DFT results

- WMo₃S₄Se₄ (Pm): rev-vdW-DF2 average volume per atom 19.2 Å^3/atom
- CoRuSc₂(110) surface (P4/mmm), thickness t = 11.1 Å: HISS (remark: doubtful) mean density of states in a window of roughly ±0.2 eV centred on E_F 0.447 states/eV per atom
- TaTi3Si2Ge2 (Pmm2), Mo substituting for Ta, 1 in 4: GGA-PBEsol mean density of states in a window of roughly ±0.4 eV centred on E_F 0.590 states/eV per atom
- Au (gold) (Im-3m), Cr_Au, dopant: Cr, 6.25%: GGA-PBEsol mean density of states in a window of roughly ±0.4 eV centred on E_F 0.349 states/eV per atom, degree of spin polarisation around E_F 26.89 %, cell spin magnetic moment 4.056 Bohr magnetons, largest on-site spin moment 3.636 Bohr magnetons
- Al₂MgSe₄ (I-4), Sb_Se, sublattice concentration 1/20: DD-RSH-CAM theoretical occupied-unoccupied gap 2.032 eV, cell spin magnetic moment 1 Bohr magnetons, largest on-site spin moment 0.355 Bohr magnetons
- La₅B₂N₄O₂ (P-1), neutral V_O, 26-site supercell: HSE mean density of states in a window of roughly ±0.4 eV centred on E_F 0.213 states/eV per atom
- Cu3Sn (P63/mmc), Re substituting for Cu, 1 in 18: r²SCAN+SOC mean density of states in a window of roughly ±0.4 eV centred on E_F 0.336 states/eV per atom
- ZnRu₂O₆ (P4₂/mnm): HSE (remark: doubtful: it includes the strain energy of another functional's geometry) heat of formation -0.86 eV atom⁻¹
- NbMo3S3Se5 (Cm), neutral Se vacancy (site 5 of 5), 24-atom cell, from the pure elements: PET-OMat-S (machine-learned potential) (remark: doubtful: it includes the strain energy of another functional's geometry) formation energy E_f 2.84 eV
- Hf₂N₂O(010) surface (P2₁/m), thickness t = 6.8 Å: HSE EA 1.91 eV
- AlAuCaSr(010) surface (Amm2), thickness t = 8.7 Å: HSE work function Φ 2.92 eV
- TlAsTe₂ (R3m), neutral As_Te (site 1 of 2), pure-element reservoirs, 28-atom supercell: PET-OMAD-S (machine-learned potential) formation energy E_f 0.47 eV
- Ni₂Co₃Fe(11-20) surface (P3m1), thickness t = 7.4 Å: HISS net magnetic moment μ 1.78 μB/atom
- Ga₅MnZr (P4/mmm), Pb_Ga (12-fold site), sublattice concentration 1/20: HSEsol (remark: doubtful) cell spin magnetic moment 10.98 Bohr magnetons
- fluorite ceria, Re_Ce, sublattice concentration 1/16: GGA-PBEsol a 5.419 Å, mean dopant-site bond length (CN = 8) 2.225 Å, relative variation of the volume per atom 1.154 %
- Ca3Pd2Ga3Ge (P-62m): GGA-PBEsol lowest optical phonon frequency at Γ (imaginary shown as negative) 84.43 cm^-1